## Rh (space group Fm-3m), Br in an interstitial position, 1 bar Br2 atmosphere, in the absence of compound formation
r2SCAN+rVV10 on rescaled r2SCAN geometries results
remark: not checked against measurements; the small cell strains the interstitial, raising its energy
log₁₀ ceq (dissolved Br atoms per host atom, T = 100 °C): -101.4
log₁₀ ceq (dissolved Br atoms per host atom, T = 400 °C): -58.5
log₁₀ ceq (dissolved Br atoms per host atom, T = 800 °C): -38.6

## Mo (space group Im-3m), Br in an interstitial position, 1 bar Br2 atmosphere, in the absence of compound formation
DFT-r2SCAN results
remark: not checked against measurements; the small cell strains the interstitial, raising its energy
log₁₀ ceq (dissolved Br atoms per host atom, T = 100 °C): -121.0
log₁₀ ceq (dissolved Br atoms per host atom, T = 400 °C): -68.8
log₁₀ ceq (dissolved Br atoms per host atom, T = 800 °C): -44.6